Formula	Symmetry	System	Functional	two-signed Seebeck coefficient at room temperature [μV K⁻¹]
BiSb3Te6	R3m	temperature: 300, bands: hse06, doping: 19	Boltzmann transport in two models of scattering (r2SCAN's bands fitted to HSE06's, with spin-orbit coupling)	-140